DFT results

We ran DFT (LDA) on Hf$_4$Ru$_7$Ge$_6$ in Im$\bar{3}$m and found that its D(E) averaged from about 0.4 eV below to about 0.4 eV above E$_F$ is 0.581 states/eV per atom. We ran DFT (LDA) on Ir substituting for Rh (Ir$_{Rh}$) (site 2 of 2) in La$_8$Rh$_5$Ag in I$\bar{4}$ (sublattice concentration 1/10) (remark: doubtful: it includes the strain energy of another functional's geometry) and found that its substitution energy is -0.11 eV. We ran DFT (r2SCAN) on the (11$\bar{2}$0) surface of LuCuSi in P6$_3$/mmc (4.1 Å slab) and found that its calculated E$_g$ is 0.36 eV. When the (010) surface of Ba$_2$AuCu in Amm2 (9.1 Å slab) is calculated with PET-OMAD-S (machine-learned potential), the E$_{surf}$ is 0.50 J m⁻². When a neutral Sr vacancy (V$_{Sr}$) (site 1 of 2) in NaSr$_2$InBr$_6$ in R3 (30-atom supercell) is calculated with hybrid DFT (HSE06), the calculated largest energy gap near the Fermi level is 2.829 eV and the calculated energy separation between the highest filled and lowest empty states is 2.829 eV. We ran HSE12 on the (100) surface of ordered GaP$_{0.2}$Sb$_{0.8}$ in Imm2 (8.5 Å slab) and found that its electron affinity χ is 3.67 eV. When Al at a substitutional site (Al$_{W}$) (12-fold site) in β-W (sublattice concentration 1/32) is calculated with DFT (r2SCAN), the lattice parameter along the a axis is 5.045 Å, the average distance from the impurity site to the 12 nearest atoms is 2.806 Å and the ΔV$_{atom}$/V$_{atom}$ is -0.489 %. We ran hybrid DFT (HSE06) on the (100) surface of TaAsTe in Immm (5.4 Å slab) and found that its calculated E$_g$ is 0.00 eV.